Simulation summary

transition-state theory on optB88-vdW//r²SCAN+rVV10 gives the reaction Ru(dmbd)(CO)3 → Ru(dmbd)(CO)2* + CO (Ru(dmbd)(CO)3 = tricarbonyl(2,3-dimethylbutadiene)ruthenium) at a full inhibitor layer of acetic acid (bound by AcOH + OH* → C2H3O2* + H2O; 3.4 per nm²), less one molecule per cell, on amorphous SiO$_2$ with 4.1 OH/nm² (supercell area 1.45 nm², p$_{gas}$ = 10 Pa) (remark: not checked against measurements; one patch of a glass that a learned potential made; the slab has a lower form; with estimated vibrations) a log10 of the first-order rate constant for reaction of the adsorbed species, in s⁻¹, at 250 °C of -3.2.

transition-state theory on HSE06-D3(BJ)//r²SCAN+rVV10 gives the reaction Ru(dmbd)(CO)3 → Ru(dmbd)(CO)2* + CO (Ru(dmbd)(CO)3 = tricarbonyl(2,3-dimethylbutadiene)ruthenium) at a full inhibitor layer of acetylacetone (enol) (bound by Hacac + NH2* → C5H7O2* + NH3; 3.4 per nm²) on amorphous Si$_3$N$_4$ with 4.3 NH$_2$ and 4.3 NH per 100 Å² of surface (supercell area 1.16 nm², p$_{gas}$ = 10 Pa) (remark: not checked against measurements; a structure isn't fully relaxed; from a constrained structure, not a true saddle; its edge-sharing tetrahedra may be unusually reactive; one patch of a glass that a learned potential made; the slab has a lower form; with estimated vibrations) a log10 of the first-order rate constant for reaction of the adsorbed species, in s⁻¹, at 250 °C of -62.1.